DFT results

Within r²SCAN ΔSCF on r²SCAN+rVV10 geometries, a surface O atom (bonded to H and Zn, and to Sn of the adsorbate; donating an H bond to O; 0.6 Å above the adsorbate-free surface's top heavy atom) beside the adsorbed product of the step O-SnCl3* + H2O → O-SnCl2(OH)* + HCl (earlier: SnCl4 binds at O-H and loses Cl as HCl) on hydroxylated wurtzite ZnO(0001) surface with 5.6 OH per nm² in bridge sites (adsorbate coverage of 0.92 per nm²) (remark: its lab check passed, but had no case like this; the slab has an unscreened polarization field; the product may have lower forms) is found to have a final-state (screening) contribution to the O 1s binding energy shift from the substrate line of 0.74 eV.